Calculated properties

In the lab, ZnCO3 (R-3c) shows a = 4.653 Å (smithsonite). Within r2SCANh, smithsonite (zinc carbonate) (R-3c) is found to have a length of lattice vector a of 4.639 Å and a cell length c of 14.943 Å.
Experiment gives YbTe (Fm-3m) a zone-centre LO phonon of 145 cm⁻¹ (IR). YbTe (Fm-3m) was studied in LAK (remark: the same as without the splitting, since it is a metal in LAK), where its highest zone-center phonon frequency with LO-TO splitting equals 107 cm⁻¹.